Calculated properties

amorphous SiO2 after drying, with 1.4 free OH/nm² and exposed, strained Si centers, Si atom (in C6H16NSi; bonded to 2 H and N, and to O of the surface) of reacted SiH3(NiPr2) (split into C6H16NSi (on O) and H (on Si)), adsorbate coverage of 0.69 per nm² by r²SCAN ΔSCF on r²SCAN+rVV10 geometries (remark: not checked against measurements; one small patch, and a learned potential made the glass; the surface is metastable, as it has a lower form; other products may be lower) → core-level Si 2p3/2 binding-energy shift (relative to Si bonded to 3 H and N in gaseous SiH3(NiPr2)) 0.44 eV, initial-state part of the Si 2p3/2 shift (relative to Si bonded to 3 H and N in gaseous SiH3(NiPr2)) 1.21 eV, final-state (screening) part of the Si 2p3/2 shift (relative to Si bonded to 3 H and N in gaseous SiH3(NiPr2)) -0.77 eV
Ru(0001), with a quarter layer of O in hcp hollows (2×2), Si atom (in ClHSi; bonded to H and Cl, and to O and 2 Ru of the surface) of reacted SiH3Cl (split into ClHSi (on O and Ru) and 2 × H (on Ru)), coverage 0.99 per nm² by PBEsol ΔSCF on r²SCAN+rVV10 geometries (remark: not checked against measurements; other products may be lower) → core-level Si 2p3/2 binding-energy shift (relative to Si bonded to 3 H and Cl in gaseous SiH3Cl, after adding the adsorbate-free surface's work function) -2.36 eV
clean TiN(100) slab, Si atom (in C3H9Si; bonded to 3 C, and to N of the surface) of reacted SiMe3Cl (split into C3H9Si (on N and Ti) and Cl (on Ti)), adsorbate coverage of 0.86 per nm² by RPBE ΔSCF on r²SCAN+rVV10 geometries (remark: not checked against measurements; other products may be lower) → core-level Si 2p3/2 binding-energy shift (relative to Si bonded to 3 C and Cl in gaseous SiMe3Cl, after adding the adsorbate-free surface's work function) -2.67 eV
AlN(10-10) with one OH on each surface Al atom and one H on each surface N atom, Si atom (in Cl3Si; bonded to 3 Cl, and to O of the surface) of reacted SiCl4 (split into Cl3Si (on O) and Cl (with no bond to the surface)), adsorbate coverage of 1.08 per nm² by HSE06 ΔSCF on r²SCAN+rVV10 geometries (remark: not checked against measurements; the surface is metastable, as it has a lower form; other products may be lower) → core-level Si 2p3/2 binding-energy shift (relative to Si bonded to 4 Cl in gaseous SiCl4) -2.41 eV
clean amorphous InGaZnO4, Si atom (bonded to 3 Cl, and to O of the surface) of intact adsorbed SiHCl3, adsorbate coverage of 0.86 per nm² by r²SCAN ΔSCF on r²SCAN+rVV10 geometries (remark: not checked against measurements; one small patch, and a learned potential made the glass; partly dissociated, with a bond stretched by over 18%; at best metastable, as a reacted form is lower) → core-level Si 2p3/2 binding-energy shift (relative to Si bonded to H and 3 Cl in gaseous SiHCl3) -0.28 eV, initial-state part of the Si 2p3/2 shift (relative to Si bonded to H and 3 Cl in gaseous SiHCl3) 1.19 eV, final-state (screening) part of the Si 2p3/2 shift (relative to Si bonded to H and 3 Cl in gaseous SiHCl3) -1.47 eV
clean NiAl(110) slab, Si atom (in Cl3Si; bonded to 3 Cl, and to Ni of the surface) of reacted SiCl4 (split into Cl3Si (on Al and Ni) and Cl (on Al and Ni)), adsorbate coverage of 1.08 per nm² by PBEsol ΔSCF on r²SCAN+rVV10 geometries (remark: not checked against measurements; other products may be lower) → core-level Si 2p3/2 binding-energy shift (relative to Si bonded to 4 Cl in gaseous SiCl4, after adding the adsorbate-free surface's work function) -3.61 eV
bare, unpassivated (0001) surface of the α polymorph of Al2O3, Si atom (in C6H16NSi; bonded to 2 H and N, and to O of the surface) of reacted SiH3(NiPr2) (split into C6H16NSi (on Al and O) and H (on Al)), adsorbate coverage of 0.73 per nm² by PBEsol ΔSCF on r²SCAN+rVV10 geometries (remark: not checked against measurements; other products may be lower) → core-level Si 2p3/2 binding-energy shift (relative to Si bonded to 3 H and N in gaseous SiH3(NiPr2)) 0.57 eV
NH2- and NH-covered beta-phase Si3N4(0001) (6.0 and 6.0 per nm², respectively), Si atom (bonded to 2 H and 2 I, and to N of the surface) of intact adsorbed SiH2I2, adsorbate coverage of 0.67 per nm² by HSE06 ΔSCF on r²SCAN+rVV10 geometries (remark: not checked against measurements) → core-level Si 2p3/2 binding-energy shift (relative to Si bonded to 2 H and 2 I in gaseous SiH2I2) -2.75 eV
adsorbate-free Mo(110), Si atom (bonded to C and 3 Cl) of intact adsorbed Si(nPr)Cl3, adsorbate coverage of 0.89 per nm² by r²SCAN ΔSCF on r²SCAN+rVV10 geometries (remark: not checked against measurements; at best metastable, as a reacted form is lower) → core-level Si 2p3/2 binding-energy shift (relative to Si bonded to C and 3 Cl in gaseous Si(nPr)Cl3, after adding the adsorbate-free surface's work function) -1.34 eV, initial-state part of the Si 2p3/2 shift (relative to Si bonded to C and 3 Cl in gaseous Si(nPr)Cl3, after adding the adsorbate-free surface's work function) 1.25 eV, final-state (screening) part of the Si 2p3/2 shift (relative to Si bonded to C and 3 Cl in gaseous Si(nPr)Cl3, after adding the adsorbate-free surface's work function) -2.59 eV
adsorbate-free Co(0001), Si atom (in SiH3; bonded to 3 H, and to 3 Co of the surface) of reacted SiH4 (split into SiH3 (on Co) and H (on Co)), adsorbate coverage of 1.19 per nm² by PBEsol ΔSCF on r²SCAN+rVV10 geometries (remark: not checked against measurements; other products may be lower) → core-level Si 2p3/2 binding-energy shift (relative to Si bonded to 4 H in gaseous SiH4, after adding the adsorbate-free surface's work function) -2.24 eV
hydroxylated monoclinic ZrO2(-111), with 4.5 bridging OH per nm², Si atom (in SiH2; bonded to 2 H, and to 2 O and Zr of the surface) of reacted SiH2I2 (split into SiH2 (on O and Zr), I (on Zr) and I (with no bond to the surface)), coverage 0.75 per nm² by r²SCAN ΔSCF on r²SCAN+rVV10 geometries (remark: not checked against measurements; other products may be lower) → core-level Si 2p3/2 binding-energy shift (relative to Si bonded to 2 H and 2 I in gaseous SiH2I2) -1.52 eV, initial-state part of the Si 2p3/2 shift (relative to Si bonded to 2 H and 2 I in gaseous SiH2I2) -0.84 eV, final-state (screening) part of the Si 2p3/2 shift (relative to Si bonded to 2 H and 2 I in gaseous SiH2I2) -0.68 eV
bare (-111) surface of monoclinic HfO2, Si atom (in C4H12NSi; bonded to 2 H and N, and to O of the surface) of reacted SiH2(NHtBu)2 (split into C4H12NSi (on Hf and O) and C4H10N (on Hf)), adsorbate coverage of 0.76 per nm² by PBEsol ΔSCF on r²SCAN+rVV10 geometries (remark: not checked against measurements; other products may be lower) → core-level Si 2p3/2 binding-energy shift (relative to Si bonded to 2 H and 2 N in gaseous SiH2(NHtBu)2) 0.83 eV